Calculated properties

crystal, symmetry, theory, calculated smallest direct gap [eV]
SbP3O4F4, "P1, no. 1", rev-vdW-DF2, 3.528
Rb2ScCl5, P4/mmm, N12-SX, 4.957